r²SCAN run on La2PtZn3 [#25] finished: elastic shear modulus = 19.5 GPa, Young's modulus = 53.5 GPa, transverse contraction ratio = 0.37, crystal density = 8.16 g/cm^3, bulk modulus B = 67.4 GPa, universal anisotropy index A^U = 0.49